According to r2SCAN on HSE06 geometries, a nearest-neighbor Nb$_{\mathrm{Hf}}$–C$_{\mathrm{O}}$ pair in monoclinic hafnium(IV) oxide (charge -2, spin 1/2, on the O site with 4 Hf at a mean 2.20 Å, about C1 symmetry, nucleus: O with 3 Hf at 2.12 to 2.14 Å and 1 Nb at 2.36 Å, 2.36 Å from the atom with the most spin) has a quadrupole coupling eQVzz/h of ¹⁷O of -0.60 MHz and a net spin on the atom (in its Voronoi cell) of 0.017 electrons.
According to r2SCAN on HSE06 geometries, Mg on Al's site next to interstitial Cu in α-Al2O3 (space group R-3c) (charge -1, spin 1/2, about C3 symmetry, nucleus: O with 4 Al at 1.85 to 1.98 Å, 3.39 Å from the atom with the most spin, mean of 3 alike) (remark: this charge is never the stable one) has a quadrupole coupling eQVzz/h of ¹⁷O of 2.50 MHz and a net spin on the atom (in its Voronoi cell) of 0.004 electrons.